Simulation summary

| Compound | Space group | Case | Method | Result |
|---|---|---|---|---|
| Sc4AgCu2Al | R-3m | neutral Al vacancy, 32-atom cell | PBEsol | density of states N(E) averaged over approximately EF ± 0.4 eV 0.916 states/eV per atom |
| PdCu₅Ag₃ | Imm2, no. 44 | - | N12 | density of states N(E) averaged over approximately EF ± 0.4 eV 0.270 states/eV per atom; alloy formation enthalpy from the I4/mmm parent compounds PdCu₈ and PdAg₈ 66.05 meV per atom |